First-principles data

Formula, Case, Functional, Remark, Result
O-site C near the a-HfO2/a-InGaZn4O7 interface, 6.2 Å into the amorphous InGaZn4O7 from interface 1, TASK, one site in one model; one charge is only metastable; includes a wider rearrangement of the stack; an unsure charge correction; the same calculation in HSE06 missed its lab check, "E(+6/+5) − E_V, with E_V of amorphous InGaZn4O7 4.31 eV"
N on O's site near the interface of amorphous Al2O3 on amorphous InGaZn4O7, 0.3 Å into the amorphous Al2O3 from interface 1, r2SCAN, one site in one model; the glass itself may hold the carrier; the same calculation in HSE06 missed its lab check, "E(+1/-1) − E_V, with E_V of amorphous InGaZn4O7 0.34 eV"